Simulation summary

formula	symmetry	case	theory	remark	highest spin magnetic moment among all atomic sites [Bohr magnetons]
CoAg3Al3	R3m	(11-20) surface, 5.7 Å film	DFT-PBEsol	-	1.453
rubidium cobalt oxide Rb$_{2}$CoO$_{3}$	Cmce, orthorhombic	(001) slab, 13.0 Å slab	DFT-HSE06	not the ground state	3.092